crystal & symmetry & theory & cell volume per atom [Å³/atom] \\
\hline
Li3BiO4 & I4/mmm & DFT-r2SCAN & 9.9 \\
RbV2HTe2 & P4/mmm & r2SCAN+rVV10 & 23.2 \\